Calculated properties

At the r2SCAN level, an O atom (bonded to 4 In; 3.43 Å from the defect) at interstitial H (charge -1; as H on metal; nearest metals In at 1.8 Å, In at 1.9 Å, In at 2.6 Å, Zn at 3.2 Å and In at 3.6 Å) in amorphous InGaZnO4 (cooled at 270 K/ps) (remark: not checked against measurements; a learned potential made the glass; usually not the lowest form at this charge; without the cell's charged background, about 0.2 eV higher per unit of positive charge; with the core hole its sign may differ) shows an initial-state O 1s binding-energy shift (relative to its element's mean in the defect-free film) of 0.02 eV and an initial-state O 1s binding-energy shift (relative to the same atom without the defect) of 0.00 eV.